formula  space group  system  theory  result
L12-ordered CoPt₃  -  Pt-site Bi, 1 in every 24 substituted  TASK  density of states within about 0.4 eV of the Fermi level 0.930 states/eV per atom; spin polarisation near the Fermi level -46.59 %; net spin moment of the cell 26.03 μB; largest spin moment on one atom 2.315 μB
PtPdAgGa  P4mm  -  PBEsol  density of states within about 0.4 eV of the Fermi level 0.263 states/eV per atom; shear modulus (Hill average) 55.45 GPa; Young's modulus (Hill average) 150.3 GPa; elastic constant C11 251.9 GPa; elastic constant C12 121.2 GPa; elastic constant C13 151.3 GPa
TaRh₂  I4₁/amd  -  optB86b-vdW  density of states within about 0.4 eV of the Fermi level 0.591 states/eV per atom
titanium (Ti)  C2/m  -  OFR2  density of states within about 0.4 eV of the Fermi level 1.364 states/eV per atom
dicopper telluride (Cu₂Te)  C2/m  neutral Te vacancy, 24-atom supercell  r2SCAN+D3(BJ)+SOC  density of states within about 0.4 eV of the Fermi level 0.271 states/eV per atom
Ba₄CaInAl₅  P-6m2  Al-site Hg (4-fold site), 1 in every 20 substituted  BEEF-vdW  density of states within about 0.4 eV of the Fermi level 0.648 states/eV per atom
Hf₂MnPd₉  P4/mmm  -  HISS  density of states within about 0.4 eV of the Fermi level 0.208 states/eV per atom; spin polarisation near the Fermi level -3.72 %; largest spin moment on one atom 4.611 μB
Ta₅AlSi₂  Fmmm  Al-site In, 1 in every 4 substituted  rMS-RPBEl  density of states within about 0.4 eV of the Fermi level 0.292 states/eV per atom
Mg₃Zn₈Al  Cm  neutral antisite Al on the Mg sublattice (next to 1 Al, 3 Mg and 12 Zn), 36-atom supercell  rev-vdW-DF2  density of states within about 0.4 eV of the Fermi level 0.300 states/eV per atom
ZrPtSe₂Te₂  P3m1  Se-site Cl (next to 3 Zr), 1 in every 8 substituted  r2SCAN+D3(BJ)  density of states within about 0.4 eV of the Fermi level 0.265 states/eV per atom
CaTi2Ga4  I4/mmm  neutral Ti vacancy, 28-atom cell  HSE06  density of states within about 0.4 eV of the Fermi level 0.531 states/eV per atom
TiAg₃Zn₁₂  P4/mmm  -  LDA  density of states within about 0.4 eV of the Fermi level 0.336 states/eV per atom
WMo₂VSe₈  Pmm2  neutral antisite W on the Se sublattice (next to 2 Mo and 1 V), 24-atom supercell  r2SCAN+rVV10  density of states within about 0.4 eV of the Fermi level 0.070 states/eV per atom
PdCoO₂ delafossite  -  -  r2SCAN+rVV10  density of states within about 0.4 eV of the Fermi level 0.175 states/eV per atom
CuGeAsTe  R3m  neutral Ge vacancy, 28-atom supercell  r2SCAN  density of states within about 0.4 eV of the Fermi level 0.352 states/eV per atom
Hf₃NiGe₂  Pnma  -  PBEsol  density of states within about 0.4 eV of the Fermi level 0.587 states/eV per atom; shear modulus (Hill average) 77.16 GPa; Young's modulus (Hill average) 197.3 GPa; Poisson's ratio (Hill average) 0.279; longitudinal speed of sound in a polycrystal 4.609 km/s; transverse speed of sound in a polycrystal 2.554 km/s